Q: What does LAK on r²SCAN geometries give for a Zn atom (bonded to 4 O; 3.68 Å from the defect) at an O vacancy holding two H (charge +2; as one H on metal and a hydroxyl; the missing O was bonded to 1 Ga and 2 Zn; nearest metals Ga at 1.8 Å, Zn at 1.9 Å, Zn at 2.9 Å, Ga at 3.3 Å and Zn at 3.4 Å) in amorphous In-Ga-Zn oxide (In:Ga:Zn = 1:1:4) (remark: such values missed their lab check; a learned potential made the glass)?
A: The ⁶⁷Zn quadrupole coupling C_Q (eQV_zz/h) is 13.8 MHz.

Task: estimate the harmonic transition-state theory on optB88-vdW//rev-vdW-DF2 result for PtCl* → Pt* + Cl* on the Si-terminated PtSi(011) surface (b < a < c setting) (remark: the same calculation in rev-vdW-DF2 missed its lab check on barriers; an earlier saddle may be higher).
Answer: log10 of the forward rate coefficient in s⁻¹ at 200 °C 8.5, log10 of the forward rate coefficient in s⁻¹ at 300 °C 9.1, log10 of the forward rate coefficient in s⁻¹ at 400 °C 9.5 and log10 of the backward rate constant in site⁻¹ s⁻¹ at 300 °C and unit coverages 6.5

Task: estimate the r²SCAN+rVV10 result for the reaction Si-C + H2 → Si-H + H-C of one molecule with one Si-C bond in amorphous SiOCN network in which 11% of the atoms are hydrogen (simulation cell Si40O40N18C10H14) (at one 1.99 Å bond picked for a low transition state, with the attacked Si bonded to 2 O, 1 N and 1 C, and the leaving C to 4 Si at angles of 101°, 109° and 119° to the bond, before the molecule comes) (remark: the glass is a bond-switching model).
Answer: net atomic charge on the attacked Si (Bader) 3.05 e and Bader charge on the leaving C atom -2.67 e

Q: What does r²SCAN + T-matrix and Boltzmann transport give for a Sr_Si center in 4H-SiC (4H polytype, quasicubic silicon site, -2 charge state, without phonon-electron scattering, orientational average) (remark: this method missed its lab check on dopants that give free carriers; the defect's scattering is probably a little low; may not be converged in the phonon mesh)?
A: The lattice thermal conductivity κL (300 K, 1e17 defects/cm³) is 424 W/(m K), the lattice thermal conductivity (LTC) with 1 × 10^18 defects/cm^3 at T = 300 K is 400 W/(m K), the phononic thermal conductivity at 300 K with 1 × 10¹⁹ defects per cubic centimetre is 308 W/(m K) and the kph (300 K, defect conc. 1e20 cm⁻³) is 143 W/(m K).